According to PET-OMat-S (machine-learned potential), Lu substituting for La in LaCuO3 (R-3c) (1 in 8) has a ΔE_sub of 0.25 eV. At the PET-OMat-S (machine-learned potential) level, a Sc-for-Ta substitution (ScTa) in 2H-tantalum(IV) selenide (P63/mmc) (substitution level 1/8) (remark: doubtful: it includes the strain energy of another functional's geometry) shows a ΔE_sub of -0.78 eV. At the PET-OMat-S (machine-learned potential) level, a Si-for-Sn substitution (SiSn) in SnGa3Co4 (R-3m) (substitution level 1/4) shows a ΔE_sub of -1.25 eV. At the GGA-PBEsol level, a Se-for-S substitution (SeS) in Ba2SH2 (P-3m1) (substitution level 1/6) shows a ΔE_sub of 0.24 eV. At the HSE level, a Ge-for-Ga substitution (GeGa) in Ga2CuHf6 (P-62m) (substitution level 1/6) (remark: doubtful) shows a ΔE_sub of -0.51 eV. At the GGA-PBEsol level, an Al-for-Si substitution (AlSi) (next to 4 Hf, 4 Nb and 1 Zr) in Nb2ZrHfSi2 (I4mm) (substitution level 1/10) shows a ΔE_sub of 1.52 eV. According to MACE-MPA-0+D3(BJ) (machine-learned potential), S substituting for O (3-fold site) in Zr3GeO8 (Fmm2) (1 in 16) has a ΔE_sub of 4.12 eV. At the GGA-PBEsol level, a P-for-Bi substitution (PBi) in BiNiTe (P3m1) (substitution level 1/9) shows a ΔE_sub of 0.25 eV. According to SOGGA, a Ni-for-Co substitution (NiCo) (14-fold site) in Al6Co5 (C2/m) (substitution level 1/15) has a ΔE_sub of -0.06 eV. At the GAM level, a Br-for-Se substitution (BrSe) in SnHgCu2SeTe3 (Cm) (substitution level 1/4) (remark: doubtful: it includes the strain energy of another functional's geometry) shows a ΔE_sub of -0.20 eV. According to r²SCAN, Se substituting for S (site 2 of 6) in MgCd5S6 (P3m1) (1 in 18) has a ΔE_sub of 0.18 eV. At the r2SCAN+SOC level, a Ga-for-Au substitution (GaAu) (next to 4 In and 4 Sb) in BiIn3Au3Sb2 (P3m1) (substitution level 1/12) (remark: doubtful: it includes the strain energy of another functional's geometry) shows a ΔE_sub of 0.51 eV. At the PET-OMat-S (machine-learned potential) level, a Co-for-Ni substitution (CoNi) in Ga5Ni (I4/mcm) (substitution level 1/4) shows a ΔE_sub of -0.10 eV. According to rVV10, a S-for-Te substitution (STe) (site 2 of 7) in Pd3HfTe7Se (P3m1) (substitution level 1/21) has a ΔE_sub of 0.06 eV. According to r²SCAN, a Sn-for-Zn substitution (SnZn) (site 2 of 2) in Zn2Hg2CdTe5 (P1) (substitution level 1/6) has a ΔE_sub of 1.18 eV. According to r²SCAN, a Re-for-Mn substitution (ReMn) in Ir7Mn4Ge6 (Im-3m) (substitution level 1/8) (remark: not the ground state) has a ΔE_sub of 2.23 eV.